DFT results

r2SCAN+D3(BJ)+SOC run on Sr2Au3Zn4Sn (P-4m2), V_Zn^{0} (site 2 of 3), 30-atom cell finished: N(E) within ~0.4 eV of E_F = 0.394 states/eV per atom
TASK run on MgAu6Ge (P4/mmm), As_Ge, 1 in 4 finished: N(E) within ~0.4 eV of E_F = 0.290 states/eV per atom